DFT results

Task: estimate the WC result for the neutral Cu_Nb defect in Nb2MoCu (P4/mmm, #123) (cell size N_atoms = 32).
Answer: density of states within about 0.4 eV of the Fermi level 0.778 states/eV per atom